DFT results

r²SCAN+rVV10 predicts that monoclinic Pd2Sn2SeS5 (Cm) has an electron effective mass of 0.38 m_0.

DFT-r2SCAN predicts that monoclinic Pb2ZnS3 (C2/m) has an electron effective mass of 0.26 m_0.

vdW-DF2 gives monoclinic MgTa2O6 (magnesium tantalate) (C2/m) an electron effective mass of 1.65 m_0.

DFT-r2SCAN gives InGaS2 (Pmn21) an electron effective mass of 0.50 m_0.